Calculated properties

AM05 predicts that ZrTiGeSi3 in C2 has a density of states within about 0.2 eV of the Fermi level of 0.342 states/eV per atom.
optB88-vdW predicts that CaAl2Si2 in P-3m1 has a density of states within about 0.2 eV of the Fermi level of 0.124 states/eV per atom.
GGA-PBE predicts that In2PtBi2 in C2/c (+2.4% biaxial strain in the (001) plane) (remark: doubtful) has a density of states within about 0.2 eV of the Fermi level of 0.544 states/eV per atom.
GGA-PBE predicts that Li2PbO2 in C2/c has a volume of 15.0 Å³/atom.
GGA-PBE gives lanthanum lutetium oxide in Pnma a hole mass (harmonic mean over directions) of 1.047 m_e.
GW (G0W0 from PBE) predicts that t-zirconium dioxide has a theoretical band gap of 5.53 eV. Measurements on it find a band gap of 5.8 eV (tetragonal).
MACE-MPA-0 (machine-learned potential) predicts that technetium dioxide in P42/mnm has a volume of 10.8 Å³/atom.
GGA-PBEsol predicts that wadsleyite (Mg2SiO4) in Imma (-0.5% uniaxial strain along [001]) has a theoretical band gap of 4.60 eV. When unstrained Mg2SiO4 (forsterite, Pnma) is measured, the band gap is 8.8 eV.
AM05 predicts that Zr3Mn3Sn2 in P-6m2 (on the lattice of Ti3Mn3Sn2) has a net moment of 0.73 μB/atom.
optB88-vdW gives ordered W0.75Mo0.25Si2 in C2/m (at 4 GPa) a theoretical band gap of 0.00 eV.
GGA-PBE gives Ti3W9Al4 in C2 (-0.8% biaxial strain in the (001) plane) a lattice constant a of 7.027 Å, a lattice constant b of 7.047 Å, a lattice constant c of 10.03 Å, a density of 12.74 g/cm³, a mean distance to the nearest neighbour of 2.555 Å and a shortest distance from Ti to its first shell of neighbours of 2.476 Å.
GGA-PBEsol gives Pb2ZrNbO6 in P4mm an energy of formation of -2.29 eV/atom.
SevenNet-0 (machine-learned potential) gives HfW3N4 in Cmmm a volume of 10.5 Å³/atom.
GGA-PBE predicts that CsTlBrF2 in Imm2 (+2% uniaxial strain along [001]) has a longest distance from F to its first shell of neighbours of 2.254 Å and a mean transverse strain of -0.579 %.
GGA-PBEsol gives NaBiZr2O6 in R3 (+2% biaxial strain in the (10-10) plane, other dimensions held) a static permittivity of 38.1.
rev-vdW-DF2 predicts that CuSnO2 in Pmm2 has an energy of formation of -0.96 eV/atom.
GGA-PBEsol predicts that Fe2Pt3CoNi2 in Pmm2 has a density of 14.42 g/cm³, a mean distance to the nearest neighbour of 2.565 Å, a lattice constant a of 3.678 Å, a lattice constant b of 3.700 Å, a lattice constant c of 7.387 Å and a mean distance from the Co site to its 12 nearest neighbours of 2.605 Å.
MACE-MPA-0 (machine-learned potential) predicts that InAlO3 in R32 (remark: without LO-TO splitting) has a top optical phonon of 655 cm-1.
PET-OMAD-S (machine-learned potential) gives ordered In0.8Al0.2As in Cm a lowest optical phonon at the zone centre (negative if imaginary) of 45.74 cm⁻¹.
optB88-vdW predicts that CdI2-type platinum diselenide (+0.75% biaxial strain in the (0001) plane) has a density of states within about 0.2 eV of the Fermi level of 0.199 states/eV per atom, an energy relative to the unstrained cell of 1.304 meV/atom and a mean in-plane stress, positive in tension of 1.171 GPa.
SCAN predicts that rock-salt ScN in Fm-3m (-1.2% uniaxial strain along [110]) has a theoretical smallest direct gap of 1.178 eV. Experimentally, unstrained ScN (rock-salt, Fm-3m) has a smallest direct gap of 2.1 eV.
PET-OMat-S (machine-learned potential) gives Ga4SbAs2P in P-42m an energy of formation of -0.27 eV/atom.
MACE-MPA-0 (machine-learned potential) predicts that KLaHf2O6 in I-42m has an energy of formation of -3.44 eV/atom.
GGA-PBE predicts that VRhGe in P21/m has a net moment of 0.00 μB/atom.